## rhombohedral Sb (space group R-3m), -2.4% biaxial strain in the (0001) plane
PET-OMat-S (machine-learned potential) results
lowest optical phonon at the zone centre (negative if imaginary): 120.9 cm⁻¹

## Ba2TiZrO6 (space group #225)
revPBE results
volume: 14 Å³ per atom

## In4GaP4As (space group Imm2)
GFN1-xTB (tight binding) results
remark: without LO-TO splitting
highest zone-center phonon: 356 cm⁻¹

## GePH6F, sheet
PBE+D2 results
remark: doubtful
electron affinity: 3.1 eV